compound; system; theory; remark; result
decomposition of surface-bound SiH3Br to surface-bound SiH2Br and H on Si-terminated ZrSi2(021) (c < a < b); -; rev-vdW-DF2; not checked against measurements; reaction energy (each species adsorbed separately) -1.24 eV
SnO2 (amorphous); reaction Sn-O + NH3 → Sn-NH2 + H-O of one molecule with one Sn-O bond, minimum from a search over such bonds; r2SCAN+rVV10; "this method missed its lab check on reaction energies; a learned potential made the glass; the search is unsure in glasses with a metal"; reaction energy (from the free gas and the empty glass, negative if favourable) -0.95 eV
Si0.5Ge0.5(100)-(2×1):H (one H per dimer atom); etch step H2O2(g) → H2O (near the surface, with no covalent bond to it) + O (on a further Ge and a further Si), with the surface's Ge-Si parted (the first reaction of H2O2 near the Ge-Si dimer bond of (*Ge)(*Si)(*SiH)GeH), at a site with one Ge that starts bonded to H at 1.54, Si at 2.40, Si at 2.46 and Ge at 2.44 Å, 1.22 nm² cell; rev-vdW-DF2//r2SCAN+rVV10; "not checked against measurements; one random arrangement of the alloy"; reaction energy (from the separated reactants to the product) -4.44 eV
the reaction HfCpCl* → Hf(Cp)* + Cl* on Si-terminated HfSi(210) (axes b < c < a); -; optB88-vdW//rev-vdW-DF2; this method puts whole depositions too far uphill; reaction energy (each species adsorbed separately) 0.91 eV
dissociation of adsorbed SiH3Br into adsorbed SiH2Br and H on Mo/Si-terminated tetragonal MoSi2(110); -; optB88-vdW//rev-vdW-DF2; not checked against measurements; reaction energy (each species adsorbed separately) 0.07 eV
the reaction Al(acac)I* → Al(acac)* + I* on Al-terminated NiAl(100); acac: acetylacetonate; optB88-vdW//rev-vdW-DF2; this method puts whole depositions too far uphill; reaction energy (each species adsorbed separately) 0.35 eV
dissociation of adsorbed Si3H8 into adsorbed SiH3SiHSiH3 and H on PF3-precovered Co/Si-terminated CoSi(100) (4.3 PF3/nm²); slab cell with a surface area of 1.17 nm²; rev-vdW-DF2; "not checked against measurements; an adsorbate has partly split"; reaction energy (each species adsorbed separately) 0.13 eV
unpassivated Ta(110) surface; reaction MoOCl4 → MoOCl3* + Cl* (dissociative adsorption), in-plane supercell area 1.23 nm²; r2SCAN+rVV10; "not checked against measurements; other bonds change too"; reaction energy (from the separated reactants to the product) -9.43 eV
SiH(CH3)3* → SiH(CH3)2* + CH3* on Pt(111); -; rev-vdW-DF2; not checked against measurements; reaction energy (each species adsorbed separately) -1.01 eV
elementary step Rh(acac)2* + O* → Rh(CH3C(O)CHC(CH2)O)(acac)* + OH* over Rh(100); acac: acetylacetonate; optB88-vdW//rev-vdW-DF2; this method puts whole depositions too far uphill; reaction energy (each species adsorbed separately) -0.42 eV
α-cristobalite SiO2(101) with 4.9 single silanols per nm²; reaction O-H* + SiMe3(NHSiMe3) + MeNH2 → O-SiMe3* + SiMe3(NH2) + MeNH2 (first ligand exchange), 1.63 nm² cell; RPBE//r2SCAN+rVV10; "not checked against measurements; the by-product is still bonded"; "reaction energy (from the separated reactants to the adsorbed products, before desorption) 0.99 eV; desorption energy of both gaseous products -1.52 eV"
4H-SiC(000-1) with one H on each top C atom; etch step (*Si)3CH + Br(g) → (*Si)3C• + HBr(g) (Br• taking H), 0.98 nm² slab cell; HSE06-D3(BJ)//r2SCAN+rVV10; "not checked against measurements; on the hexagonally stacked one of this polytype's two terraces; without the halogen atom's spin-orbit coupling"; reaction energy (from the separated reactants to the separated products) 0.50 eV
unpassivated W(110) surface; "reaction Ti(NMe2)3* → Ti(NMe2)2* + NMe2* (further dissociation; following Ti(NMe2)4 → Ti(NMe2)3* + NMe2*; the grafted Ti is bonded to four W of the surface), in-plane supercell area 1.13 nm²"; rev-vdW-DF2//r2SCAN+rVV10; not checked against measurements; reaction energy -0.12 eV
slab of Ge(110) whose top-layer atoms are each capped with one H; etch step (*Ge)(*GeH)2GeCl + Cl2(g) → (*Ge)(*GeH)GeCl2 + *GeHCl (Cl2 breaking the Ge-Ge chain bond), A_cell = 1.36 nm²; r2SCAN+rVV10; not checked against measurements; reaction energy (from the separated reactants to the product, at the best site found) -1.23 eV
the reaction CO* → C* + O* on Ir(111) precovered with 7.8 CO per nm²; 1.03 nm² cell; r2SCAN+rVV10//rev-vdW-DF2; "not checked against measurements; the layer rearranges into a higher form than its reference, and a lower one may exist"; reaction energy (each species adsorbed separately) 1.36 eV
the reaction CH3OH* → CH2OH* + H* on Ru(10-15) precovered with 2.2 tmm per nm²; 1.35 nm² cell, tmm: trimethylenemethane; optB88-vdW//rev-vdW-DF2; "not checked against measurements; the layer rearranges into a lower form than its reference; the layer has a lower arrangement that the search missed; the search may have missed a lower arrangement of the layer"; reaction energy (each species adsorbed separately) -0.16 eV
In2O3 (amorphous); reaction In-O + H2 → In-H + H-O of one molecule with one In-O bond, reaction at one typical 2.11 Å bond, where the attacked In has 5 O ligands and the departing O binds 4 In at 99°, 117° and 126° to that bond; rev-vdW-DF2 on r2SCAN+rVV10 geometries; "the same calculation in r2SCAN+rVV10 missed its lab check on reaction energies; a learned potential made the glass; other bonds change too; the search is unsure in glasses with a metal; reducing the cations instead may be far more favourable"; reaction energy (from the free gas and the empty glass, negative if favourable) 1.43 eV
reaction (Cp)* → CHCHCHCHCH* on Si-terminated Mo5Si3(110); -; optB88-vdW//rev-vdW-DF2; not checked against measurements; reaction energy (each species adsorbed separately) -0.31 eV
otherwise bare GaAs (110) face strained −1.5% parallel to the surface; reaction CH3* + H* → CH4(g) (recombinative desorption) at two bonded surface atoms (Ga-CH3 and As-H), in-plane supercell area 1.31 nm²; HSE06-D3(BJ)//r2SCAN+rVV10; not checked against measurements; "reaction energy (to the separated products) -0.12 eV; reaction energy (to the adsorbed products, before desorption) -0.34 eV; desorption energy of the gaseous product 0.22 eV"
amorphous GeSe2; reaction Ge-Se + H2O → Ge-OH + H-Se of one molecule with one Ge-Se bond, at one 2.41 Å bond picked for a low transition state, with the attacked Ge bonded to 4 Se, and the leaving Se to 2 Ge at an angle of 108° to the bond; PBE0-D3(BJ) on r2SCAN+rVV10 geometries; "the same calculation in r2SCAN+rVV10 missed its lab check on reaction energies; a learned potential made the glass"; reaction energy (from the free gas and the empty glass, negative if favourable) 0.06 eV
the reaction iPr-amd* → CH3CH(CH3)NCCH3* + CH3CH(CH3)N* on Ni/Si-terminated NiSi(010) (axes b < a < c); iPr-amd: N,N'-diisopropylacetamidinate; optB88-vdW//rev-vdW-DF2; not checked against measurements; reaction energy (each species adsorbed separately) -0.82 eV
clean β-Mo2N(001); "etch step *NH2 + *NH → *N + NH3(g) (NH3 forming from NH2 and a neighbouring NH; once the site has reacted with 3 HBr), 1.44 nm² slab cell"; rev-vdW-DF2//r2SCAN+rVV10; "not checked against measurements; its electronic state is in doubt; other bonds change too; r2SCAN+rVV10's magnetism here may be an artefact; the initial surface may have a lower form; the surface is metastable, as it has a lower form"; "reaction energy (to the separated products) 1.33 eV; reaction energy (to the adsorbed products, before desorption) 0.29 eV"
surface reaction Si3H8* → SiH3SiH2SiH2* + H* on silicon-terminated CoSi2(111) precovered with 0.7 iPr-dad/nm²; 1.49 nm² cell, iPr-dad: 1,4-diisopropyl-1,4-diazabutadiene; r2SCAN+rVV10//rev-vdW-DF2; "not checked against measurements; an adsorbed state may be short-lived"; reaction energy (each species adsorbed separately) -1.34 eV
amorphous InGaZnO4 with a surface OH density of 6.9 nm⁻²; reaction O-H* + Zr(NMe2)4 → O-Zr(NMe2)3* + HNMe2 (first ligand exchange), A_cell = 1.16 nm²; rev-vdW-DF2//r2SCAN+rVV10; "not checked against measurements; one patch of a glass that a learned potential made"; "reaction energy (from the separated reactants to the separated products) -1.64 eV; reaction energy (from the separated reactants to the separated products, at the best site found) -2.19 eV; reaction energy (from the separated reactants to the adsorbed products, before desorption) -2.65 eV; desorption energy of the gaseous product 1.01 eV"
chlorinated monoclinic HfO2(-111), with 9.2 Cl per nm²; ligand transfer Cl* + Zn(C2H5)2 → C2H5* + ZnCl(C2H5), which hands C2H5 to a top Hf atom (originally bonded to 4 O and 3 Cl), 1.31 nm² cell; ωB97M-V//r2SCAN+rVV10; "not checked against measurements; a far lower form of the product probably exists; includes the strain of a crowded layer; the product has a lower form"; reaction energy (from the separated reactants to the separated products) 0.92 eV
elementary step Hf(NH)I3* → Hf(NH)I2* + I* at the Hf/N-terminated (100) surface of HfN; -; rev-vdW-DF2; this method puts whole depositions too far uphill; reaction energy (each species adsorbed separately) 0.54 eV
amorphous Si2N2O; reaction Si-N + HCl → Si-Cl + H-N of one molecule with one Si-N bond, at one 1.7 Å bond picked as typical, with the attacked Si bonded to 4 N, and the leaving N to 3 Si at angles of 111° and 116° to the bond; PBE0-D3(BJ) on r2SCAN+rVV10 geometries; "the same calculation in r2SCAN+rVV10 missed its lab check on reaction energies; a learned potential made the glass; the molecule splits at another bond first; the attacked bond doesn't fully break"; reaction energy (from the free gas and the empty glass, negative if favourable) 0.72 eV
amorphous Ta2O5 with 4.7 OH/nm²; "reaction O-H* + O-Ti(NMe2)3* → (O)2Ti(NMe2)2* + HNMe2 (later ligand exchange; following O-H* + Ti(NMe2)4 → O-Ti(NMe2)3* + HNMe2; the grafted Ti is bonded to two O and one OH of the surface), in-plane supercell area 1.27 nm²"; RPBE//r2SCAN+rVV10; "not checked against measurements; one patch of a glass that a learned potential made"; "reaction energy (to the separated products) -1.54 eV; reaction energy (to the adsorbed products, before desorption) -1.60 eV; desorption energy of the gaseous product 0.05 eV"
elementary step SiFI* → SiF* + I* at the Si/Ti-terminated (0001) surface of Ti5Si3; -; r2SCAN+rVV10//rev-vdW-DF2; "not checked against measurements; run without spin, with rev-vdW-DF2's change with spin added; the program warned about an electronic state"; reaction energy (each species adsorbed separately) -0.97 eV
Si(110), with one H on each top Si atom; etch step (*Si)(*SiH)2Si(OH) + H2O2(g) → (*Si)(*SiH)Si(OH)2 + *SiH(OH) (H2O2 breaking the Si-Si chain bond), 1.25 nm² cell; RPBE//r2SCAN+rVV10; not checked against measurements; reaction energy (from the separated reactants to the product) -2.97 eV
H atom transfer from adsorbed C2H4 to the Al-terminated Ni2Al3(10-11) surface, leaving CH2CH*; -; optB88-vdW//rev-vdW-DF2; not checked against measurements; reaction energy (each species adsorbed separately) 0.37 eV
reaction AlH2(hfac)* → AlH2* + hfac* on Al/Cu-terminated θ-CuAl2(101); hfac: hexafluoroacetylacetonate; rev-vdW-DF2; "this method puts whole depositions too far uphill; the surface itself rearranges"; reaction energy (each species adsorbed separately) 0.72 eV